DFT results

* Li2CN2 (I4/mmm), (1 0 0) surface plane, 7.3 Å thick layer: LDA electron affinity χ 1.6 eV
* Al3Ti, slab cut parallel to the (111) plane, t ≈ 9 Å, outermost Al atoms replaced with Pt: r2SCAN work function φ 4.4 eV
* Cu2Ti3Hf (P4mm), (1 1 0) surface plane, 4.2 Å thick layer: MACE-MPA-0 (machine-learned potential) surface energy 1.6 J/m^2
* RuTaTi4 (C2/m): TM (remark: doubtful: it includes the strain energy of another functional's geometry) ΔH_f -0.2 eV atom⁻¹